First-principles data

r²SCAN+U run on NaMnScO₃ in R3m finished: formation energy = -2.77 eV/atom
r²SCAN+rVV10 run on YRhOsS₅ in C2/m finished: theoretical band gap = 0.22 eV